CsBiSnI₆ (No. 149) by HSE06 → theoretical direct gap Eg^dir 2.77 eV, theoretical fundamental gap including spin–orbit effects 1.77 eV, theoretical direct band gap with SOC 1.80 eV
Co₂ScSbO₆ (No. 146) by r²SCAN+U → n-type DOS effective mass 0.33 m_e, NC (300 K) 4.8e+18 per cm³, separation between the lowest conduction band and the next one of the same spin 0.90 eV, energy of the opposite-spin conduction band minimum above the CBM 0.24 eV, hole eff. mass 6.7 m_e, density-of-states mass md* for holes 7.9 m_e
BaSr(SO3)2 (C2/c) by r2SCAN → slope of Eg versus pressure -8.6 meV/GPa, theoretical band-gap deformation potential dE_g/d ln V 0.38 eV, theoretical volume deformation potential of the minimum direct band gap 0.28 eV, bulk modulus B 44.9 GPa
Cs₃LiCu₂Br₈ (No. 12) by r²SCAN+U+rVV10 → theoretical bandgap 0.46 eV
NbRh (Pmma) by r2SCAN → elastic constant C11 368 GPa, elastic constant C12 168 GPa, elastic constant C13 173 GPa, elastic constant C22 375 GPa, elastic constant C23 153 GPa, elastic constant C33 383 GPa
Sr₂Cu₄AgAs₃ (No. 115) by r2SCAN → unscreened Drude plasma frequency ħω_p 3.27 eV, smallest eigenvalue of the unscreened plasma frequency tensor 1.68 eV, lowest plasmon excitation energy 13.68 eV, αs (opaque sample) 55 %, visible light transmittance of a 10 nm film 36 %, width of the photon-energy range with hyperbolic dispersion 0.17 eV
BaSc₂As₂O (No. 123) by r2SCAN → average QTAIM atomic volume of Ba 28.0 Å³, average QTAIM atomic volume of Sc 10.3 Å³, average QTAIM atomic volume of As 34.6 Å³, average QTAIM atomic volume of O 14.4 Å³
V₅MoFe₂ (No. 139) by r2SCAN → elastic constant C11 320 GPa, elastic constant C12 59.8 GPa, elastic constant C13 72.0 GPa, elastic constant C33 300 GPa, elastic constant C44 65.9 GPa, elastic constant C66 64.6 GPa
Ce₈CoGa₃ (No. 186) by r2SCAN → magnetic moment at the Co site -0.12 μB, magnetic moment at the Ga site -0.06 μB
MgHfNb₂N₄ (No. 10) by r2SCAN → interband contribution to ε2 at 0.5 eV 35, interband contribution to ε2 at 0.75 eV 35, interband contribution to ε2 at 1 eV 12, interband contribution to ε2 at 1.25 eV 5.8, interband contribution to ε2 at 1.5 eV 3.6, interband contribution to ε2 at 2 eV 6.9
K₃La₂SmS₆ (No. 12) by r²SCAN+rVV10 → electron effective mass 0.65 m_e
(I₂)(AsF₆) (No. 12) by HSE06 → theoretical direct gap Eg^dir 1.25 eV, theoretical fundamental gap including spin–orbit effects 1.20 eV, theoretical direct band gap with SOC 1.26 eV
NiPtS4 (C2/m) by r²SCAN+rVV10 → elastic constant C46 -29.3 GPa
TiNi₉Si₂ (No. 123) by r2SCAN → reflectivity at 450 nm 60 %, reflectivity at 550 nm 61 %, reflectivity at 633 nm 68 %, reflectivity at 650 nm 68 %
Ni2MnSnO6 (R3) by r²SCAN+U → slope of Eg versus pressure 14.1 meV/GPa, theoretical band-gap deformation potential dE_g/d ln V -2.92 eV, theoretical volume deformation potential of the minimum direct band gap -3.25 eV, volume dependence of the magnetic moment, ∂ln m/∂ln V 0.40, bulk modulus B 206 GPa
ScTiRh4Al2 (P4/mmm) by r2SCAN → theoretical bandgap 0.00 eV
C₉H₂₀Cl₄N₄O₂Si (No. 4) by r²SCAN+rVV10 → theoretical bandgap 3.95 eV
Ba3Hf2VO9 (C2/m) by r²SCAN+U shifted to the HSE06 gap → index of refraction at 589 nm for light polarized 35° from the c-axis 2.11, real part of the refractive index for E ∥ b at 589 nm 2.12, real part of the refractive index at 589 nm with the electric field 36° off the a axis 2.19
La₆Sn₂BiSe₃ (No. 12) by r²SCAN+rVV10 → density of states at the Fermi energy 0.26 per eV per atom
UCoH₆ (No. 166) by r2SCAN → ΔHf -0.29 eV atom⁻¹
Ba5GeSb2 (Pnma) by r²SCAN+rVV10 → hole effective mass along a 0.91 m_e, m*h,b 1.0 m_e, mh* along c 2.6 m_e
TaNi₉Al₂ (No. 123) by r2SCAN → elastic constant C11 309 GPa, elastic constant C12 168 GPa, elastic constant C13 174 GPa, elastic constant C33 293 GPa, elastic constant C44 151 GPa, elastic constant C66 142 GPa
C9H18N4O5 (P21) by r²SCAN+rVV10 → average QTAIM atomic volume of C 7.7 Å³, average QTAIM atomic volume of H 4.2 Å³, average QTAIM atomic volume of O 18.3 Å³, average QTAIM atomic volume of N 14.2 Å³
X2-scandium oxyorthosilicate by r²SCAN shifted to the HSE06 gap → n(0) 1.83, high-frequency dielectric constant 3.35, n at 589 nm 1.86, Δn (long-wavelength limit) 0.034, optical birefringence at 589 nm 0.037, Abbe's number 48 [measured: refractive index 1.86 (monoclinic C2/c, single crystal, greatest principal value)]